DFT results

Crystal, Case, Functional, Remark, Result
oxygen diffusion along the Σ11 (113)[1-10] symmetric tilt grain boundary in face-centered cubic aluminum, -, DFT-PBEsol, the same calculation in r2SCAN missed its lab check, ΔE_sub of O relative to the most stable O state there 0.68 eV; energy of interstitial O above the most favourable O configuration there 0.00 eV
O diffusion along the coincidence interface of Cu(111) with N-terminated wurtzite AlN(000-1), "commensurate 13:9 interface supercell, rotated 13.9°, AlN strained -2.2%/-2.2%", DFT-PBEsol, the same calculation in r2SCAN missed its lab check; an idealized interface; the cell's two interfaces act on each other across the thin layer, ΔE_sub of O relative to the most stable O state there 0.34 eV